Simulation summary

At the r2SCAN+rVV10 level, tetragonal tungsten triselenide (#130) shows a mean electron effective mass of 0.35 electron masses.
At the DFT (PBEsol) level, Ge3Si3N8 (Pm) shows a mean electron effective mass of 0.37 electron masses.
At the DFT (PBEsol) level, AlNbO4 (P21/c) (remark: doubtful) shows a mean electron effective mass of 1.12 electron masses.
According to PBEsol+D3, orthorhombic B5GaN3P3 (#38) has a mean electron effective mass of 0.17 electron masses.